When Ti3NiAl6 [Amm2] is calculated with MEAM (force field), the volume is 15.7 A^3/atom. When a neutral Mg interstitial in LiMgBN2 [I-4m2] (45-atom cell) is calculated with GW (G0W0 from PBEsol), the calculated max. energy gap near EF is 2.204 eV and the calculated energy gap between occupied and unoccupied states is 1.449 eV. When the (1 0 0) facet of In4PdSr [P21/m] (13.2 Å film) is calculated with r2SCAN, the electronic density of states near the Fermi level (within about 0.2 eV) is 0.403 states/eV per atom. When the (1 0 0) facet of ordered In0.2Al0.8As0.6Sb0.4 [C2] (4.7 Å film) is calculated with MVS, the E_vac − E_CBM is 4.65 eV. When the (1 0 1) facet of Al4Ru5Nb [P4/mmm] (8.9 Å film) is calculated with HSE06 (remark: doubtful: it includes the strain energy of another functional's geometry), the γ_surf is 2.78 J m-2. We ran HSE06 on the (11-20) facet of RbCsHCl [R3m] (4.5 Å film) and found that its distance between the top and bottom atomic planes of the slab is 2.473 Å and its shortest nearest-neighbor distance is 2.710 Å. When a neutral N vacancy in TiMoCN [P3] (36-atom cell) is calculated with HSE03, the electronic density of states near the Fermi level (within about 0.4 eV) is 0.313 states/eV per atom. When ordered Hf0.6Zr0.4S1.2Se0.8 [Cm] is calculated with vdW-DF-C09 (remark: doubtful), the CBM effective mass is 0.57 m_e. When the (1 0 1) facet of Ni4LaGe2 [I4/mcm] (13.1 Å film) is calculated with r2SCAN, the γ_surf is 1.47 J m-2. When Al3NiIr2Ti3 [P-62m] is calculated with OFR2 (remark: doubtful: the average over energy may be far from the value at the Fermi level itself, and can even change the other way), the electronic density of states near the Fermi level (within about 0.4 eV) is 0.424 states/eV per atom. When a sheet of VOCl [Pmmn] (2 layers) is calculated with r2SCAN+D3(BJ), the energy of cleavage is 0.26 J m-2. We ran r2SCAN on the (110) surface of Ti4CoZn3 [P4/mmm] (8.5 Å film) (remark: doubtful) and found that its γ_surf is 1.70 J m-2. We ran HSE03 on the Li_{Ge} defect in Ti5Ge3 [P63/mcm] (8.33% Li) and found that its electronic density of states near the Fermi level (within about 0.4 eV) is 0.520 states/eV per atom. When Fe substituting for Nb in Nb3S4 [P63/m] (8.33% Fe) is calculated with HSE06, the total magnetic moment per cell is 3.272 Bohr magnetons and the largest local spin magnetic moment μ_spin is 3.270 Bohr magnetons. When the (0 1 0) facet of VTiO4 [P21/m] (9.2 Å film) is calculated with PBEsol, the E_vac − E_CBM is 4.67 eV. When ordered BaSrSi0.5Ge0.5 [P-4m2] is calculated with SCAN (remark: doubtful: it includes the strain energy of another functional's geometry), the enthalpy of mixing ΔH_mix from the F-43m end members BaSrSi and BaSrGe is -0.086 meV per atom.